Computed values

cubic Fe4 Re1 V1 (space group F4̄3m), biaxially strained by -1% in the (001) plane
functional: GGA-PBEsol
E_strain: 3.389 meV/atom
average of the two in-plane principal stresses (tension taken as positive): -4.893 GPa